Task: estimate the DFT-HSE06 result for LuYO₃ (space group R3̄, #148).
Answer: n-type Fermi surface complexity factor Nv*K* from HSE06 1, HSE06 electron effective mass along the lightest direction 0.41 m_0, maximum eigenvalue of the electron effective mass tensor at the HSE06 level 0.49 m_0, HSE06 minimum direct CB1–CB2 splitting near the CBM 1.54 eV, assured electron Fermi-surface complexity factor Nv*K* at the HSE06 level 1 and assured electron density-of-states effective mass (HSE06) 0.45 m_0

Task: estimate the r²SCAN+D4 result for Bi₂TeF₄ (space group Cm, #8).
Answer: volume per atom 19.1 Å³ per atom

Task: estimate the DFT-HSE06 result for Mg₁₂SbTe₁₀I (space group P4̄m2, #115).
Answer: calculated Eg (with SOC) 1.98 eV

Task: estimate the r²SCAN+rVV10 result for TcHg₇GeAs₆P₆ (space group R3, #146).
Answer: E_form 0.16 eV per atom

Task: estimate the r²SCAN+U, scaled to measurement result for CaPbMgI₆ (space group P312, #149) (ion: Mn2+).
Answer: Mn²⁺ emission energy (r2SCAN+U) 1.92 eV

Q: What does HSEsol give for MgCdPtO₄ (space group P1, #1)?
A: The calculated energy band gap is 2.67 eV.

Q: What does DFT-r2SCAN give for Sc₃MgN (space group Pm3̄m, #221)?
A: The elongation of the equilibrium crystal shape is 1, the flatness of the equilibrium crystal shape is 1, the average surface energy of the equilibrium crystal shape is 1.38 J m⁻², the formation energy E_f of 5 nm NPs is -0.690 eV per atom and the sphericity of the Wulff shape is 0.90.

Q: What does DFT-r2SCAN give for rubidium metatitanate (Rb₂TiO₃) (space group Cmce, #64)?
A: The calculated energy band gap is 4.46 eV.

Task: estimate the r²SCAN+U, at the excited state's structure result for Gd2LuYSi2O10 (space group P-1).
Answer: energy depth of the 5d state of trivalent cerium below the conduction-band edge 0.81 eV

Task: estimate the learned potential, on a structure that it relaxed and DFT didn't result for the (111) surface of HfCoPt₆ (space group Fm3̄m, #225) (slab: large).
Answer: MLIP adsorption energy of O (MLIP-relaxed structure, no DFT relaxation) -0.02 eV, CO adsorption energy from a machine learning potential (structure relaxed with that potential, not DFT) -1.59 eV and O adsorption energy minus CO adsorption energy from a machine-learned potential (geometry optimised with that potential, not DFT) 1.56 eV

Task: estimate the DFT-r2SCAN result for the (102) surface of GdMgAlSiN4 (space group I-4).
Answer: surface energy per unit area 1.90 J m⁻²

Task: estimate the DFT-r2SCAN result for the (110) surface of Cu₇ZnTa₇TcN₁₆ (space group C2/m, #12).
Answer: surface energy per unit area 1.35 J m⁻²

Task: estimate the r²SCAN+rVV10 result for SrZnSn₂O₆ (space group P4₂/nmc, #137).
Answer: E_form -2.16 eV per atom

Task: estimate the r²SCAN+rVV10 result for ordered MgSe₀.₅S₀.₅ (space group R3̄m, #166).
Answer: calculated energy band gap 2.65 eV

Task: estimate the the study of adsorption in HSE06+D4 (starting from r²SCAN+rVV10's structures) result for the (0001) surface of Cu₂ReCl₆ (space group R3̄, #148) (slab: large).
Answer: energy of adsorption of CO from the D4-corrected HSE06 hybrid functional -0.57 eV

Q: What does DFT-PBEsol give for Sc₈HfB₁₂N₂F (space group P3̄m1, #164)?
A: The average surface energy of the equilibrium crystal shape is 0.66 J m⁻², the dominant facet family's share of the equilibrium crystal shape (ECS) area is 84 %, the flatness of the equilibrium crystal shape is 10.80 and the elongation of the equilibrium crystal shape is 1.

Q: What does DFT-r2SCAN give for gallium orthovanadate (GaVO₄) (space group P4₂/mmc, #131)?
A: The ρ_calc is 4.55 g/cc and the cohesive energy Ec is 5.43 eV per atom.

Q: What does r²SCANh give for Mg5ScNb5SiO21 (space group P1)?
A: The volume per atom is 12.4 Å³ per atom.

Q: What does DFT-r2SCAN give for Pb₃HgRu₄O₁₄ (space group R3̄m, #166)?
A: The volume per atom is 12.5 Å³ per atom.

Q: What does DFT-r2SCAN give for the (111) surface of copper palladium nitride (PdCu₃N) (space group Pm3̄m, #221)?
A: The surface energy per unit area is 1.60 J m⁻².

Task: estimate the HSEsol result for LiCuO (space group I4/mmm).
Answer: calculated min. direct gap 2.99 eV, ρ_calc 4.33 g/cc and formation energy with respect to competing phases -13 meV/atom

Q: What does RPA on RPBE's orbitals, for r²SCAN+rVV10's lowest face give for CeNi₃ (space group P6₃/mmc, #194)?
A: The surface energy in the random phase approximation is 1.69 J m⁻².

Q: What does r²SCAN+rVV10 give for Pt₈GaAs (space group P4/m, #83)?
A: The volume per atom is 15.3 Å³ per atom.

Q: What does r²SCAN+rVV10 give for Al₂SbAsO₈ (space group P2, #3)?
A: The shear modulus is 141 GPa and the Young's modulus is 352 GPa.